Calculated properties

Al6AsN5 (P31m) by TASK (remark: doubtful) => harmonic average of the effective mass of holes over crystal directions 1.740 m₀
Mg3ZnSTe3 (R3m) by HSE => theoretical smallest valence-to-conduction band gap at the same k-point 2.293 eV, harmonic average of the effective mass of holes over crystal directions 0.386 m₀, median of the optical transition energies 5.931 eV
YRu2Cd3 (P6/mmm), under an applied pressure of 10 GPa by r2SCAN+D3(BJ) => volume per atom 18.2 Å^3/atom
Tl2ZnF4 (I4/mmm) by PET-MAD-S 1.6 (machine-learned potential) => volume per atom 16.7 Å^3/atom
TaIr3Al2 (P4/mmm), under an applied pressure of 20 GPa by DFT-LDA => near-Fermi-level density of states (DOS, window half-width ≈ 0.2 eV) 0.249 states/eV per atom
GdYP2 (R-3m), +2.4% equibiaxial strain in (0001) by PET-OMat-S (machine-learned potential) => E(ε) − E(0) 11.50 meV atom⁻¹, avg. in-plane stress (+ = tension) 3.244 GPa
BiTiF6 (R-3) by DFT-LDA => net magnetic moment μ 0.12 μB per atom
Ti2RhNi8 (C2/m), using the V2RhNi8 cell parameters by r²SCAN => theoretical energy gap 0.00 eV